Zr5Sn3B (space group #193)
functional: r²SCAN, for the best-conducting or the mean polarisation
remark: above a zero of ε1 at 1.05 eV that is too damped to count
lowest plasmon excitation energy (polarization-averaged or polarized along the best-conducting direction): 17.03 eV

Th2Ru2Pb (space group #65)
functional: r²SCAN, for the best-conducting or the mean polarisation
remark: above a zero of ε1 at 1.36 eV that is too damped to count
lowest plasmon excitation energy (polarization-averaged or polarized along the best-conducting direction): 13.40 eV

Pm2Au5 (space group #72)
functional: r²SCAN, for the best-conducting or the mean polarisation
remark: above a zero of ε1 at 3.16 eV that is too damped to count
lowest plasmon excitation energy (polarization-averaged or polarized along the best-conducting direction): 11.72 eV

Hf2Zn3 (space group Cmcm)
functional: r²SCAN, for the best-conducting or the mean polarisation
remark: above a zero of ε1 at 2.89 eV that is too damped to count
lowest plasmon excitation energy (polarization-averaged or polarized along the best-conducting direction): 16.30 eV

Y4CoCu3 (space group Pm), wavelength: 555, thickness: 200
functional: r²SCAN, for the best-conducting or the mean polarisation
lowest plasmon excitation energy (polarization-averaged or polarized along the best-conducting direction): 12.91 eV

Fe13Co2 (space group #12)
functional: r²SCAN, for the best-conducting or the mean polarisation
remark: above a zero of ε1 at 2.81 eV that is too damped to count
lowest plasmon excitation energy (polarization-averaged or polarized along the best-conducting direction): 7.04 eV

Ca2Cu3Ga6 (space group #189)
functional: r²SCAN, for the best-conducting or the mean polarisation
remark: above a zero of ε1 at 0.59 eV that is too damped to count
lowest plasmon excitation energy (polarization-averaged or polarized along the best-conducting direction): 13.48 eV

La2GeSi2 (space group #63)
functional: r²SCAN, for the best-conducting or the mean polarisation
remark: above a zero of ε1 at 2.42 eV that is too damped to count
lowest plasmon excitation energy (polarization-averaged or polarized along the best-conducting direction): 13.62 eV

YHfNi (space group #63), wavelength: 633, thickness: 10
functional: r²SCAN+rVV10, for the best-conducting or the mean polarisation
remark: above a zero of ε1 at 1.33 eV that is too damped to count
lowest plasmon excitation energy (polarization-averaged or polarized along the best-conducting direction): 14.33 eV

Mg3Au2Zn (space group #164)
functional: r²SCAN, for the best-conducting or the mean polarisation
lowest plasmon excitation energy (polarization-averaged or polarized along the best-conducting direction): 9.12 eV

In5Bi3 (space group I4/mcm)
functional: r²SCAN, for the best-conducting or the mean polarisation
lowest plasmon excitation energy (polarization-averaged or polarized along the best-conducting direction): 11.96 eV

Cu3Cr4Se8 (space group Imm2)
functional: r²SCAN, for the best-conducting or the mean polarisation
remark: above a zero of ε1 at 0.37 eV that is too damped to count
lowest plasmon excitation energy (polarization-averaged or polarized along the best-conducting direction): 18.95 eV

LiSr3Cd (space group Cmcm)
functional: r²SCAN+rVV10, for the best-conducting or the mean polarisation
lowest plasmon excitation energy (polarization-averaged or polarized along the best-conducting direction): 6.25 eV

Cs4Rb2O (space group #11)
functional: r²SCAN, for the best-conducting or the mean polarisation
lowest plasmon excitation energy (polarization-averaged or polarized along the best-conducting direction): 2.19 eV

cubic SrVO3 (space group Pm-3m)
functional: r²SCAN, for the best-conducting or the mean polarisation
lowest plasmon excitation energy (polarization-averaged or polarized along the best-conducting direction): 1.36 eV

Ti4GaC2 (space group #194)
functional: r²SCAN+rVV10, for the best-conducting or the mean polarisation
remark: above a zero of ε1 at 1.26 eV that is too damped to count
lowest plasmon excitation energy (polarization-averaged or polarized along the best-conducting direction): 16.93 eV

La2ON (space group R-3m), wavelength: 633, thickness: 10
functional: PBEsol, for the best-conducting or the mean polarisation
lowest plasmon excitation energy (polarization-averaged or polarized along the best-conducting direction): 1.99 eV

CuAl2-type Zr2Ni
functional: r²SCAN, for the best-conducting or the mean polarisation
lowest plasmon excitation energy (polarization-averaged or polarized along the best-conducting direction): 16.80 eV

Bi2In2Se5 (space group #164)
functional: r²SCAN+rVV10, for the best-conducting or the mean polarisation
remark: above a zero of ε1 at 0.19 eV that is too damped to count
lowest plasmon excitation energy (polarization-averaged or polarized along the best-conducting direction): 15.47 eV

ScZrRhSi2 (space group #12)
functional: r²SCAN, for the best-conducting or the mean polarisation
remark: above a zero of ε1 at 1.09 eV that is too damped to count
lowest plasmon excitation energy (polarization-averaged or polarized along the best-conducting direction): 17.80 eV

MnPd2 (space group #62)
functional: r²SCAN, for the best-conducting or the mean polarisation
remark: above a zero of ε1 at 1.04 eV that is too damped to count
lowest plasmon excitation energy (polarization-averaged or polarized along the best-conducting direction): 8.17 eV

Zr5GeSb3 (space group #193)
functional: r²SCAN, for the best-conducting or the mean polarisation
remark: above a zero of ε1 at 0.46 eV that is too damped to count
lowest plasmon excitation energy (polarization-averaged or polarized along the best-conducting direction): 17.64 eV

VNi2P3 (space group #26)
functional: r²SCAN, for the best-conducting or the mean polarisation
remark: above a zero of ε1 at 1.30 eV that is too damped to count
lowest plasmon excitation energy (polarization-averaged or polarized along the best-conducting direction): 21.93 eV

Sc6AsS5 (space group C2/m)
functional: r²SCAN, for the best-conducting or the mean polarisation
lowest plasmon excitation energy (polarization-averaged or polarized along the best-conducting direction): 2.34 eV